Computed values

compound  system  functional  remark  conduction band minimum below the vacuum level [eV]
As4S3Se3  sheet, on the lattice of Sb4S3Se3  HSE06@PBE  doubtful  5.05
WSSe  sheet, +3% biaxial strain in its plane  AM05  doubtful  3.79
molybdenum ditelluride  nanosheet, +1.2% uniaxial strain along a shortest lattice vector  PBE  -  3.84
Hf2ZrS6  sheet, +2% biaxial strain in its plane  PBE  -  5.11
indium(I) chloride  nanosheet  r2SCAN  -  2.35
ZrSeTe  nanosheet  PW91  doubtful  5.31
SnTiTeSSe2  nanosheet, +2% biaxial strain in its plane  PBE  -  5.52
ZrS2  sheet, on the lattice of PtS2  PBEsol  -  5.48
antimony oxysulfide  nanosheet, +4.8% uniaxial strain in its plane, at right angles to a shortest lattice vector, other dimensions held  r2SCAN  -  3.31
V2Sn3O8  nanosheet, +3.6% biaxial strain in its plane  HSEsol  -  3.19
ordered W0.5Mo0.5S2  nanosheet  PBE  -  4.12
Ni2CdCl6  nanosheet, on the lattice of MnNi2Cl6  vdW-DF2  -  5.84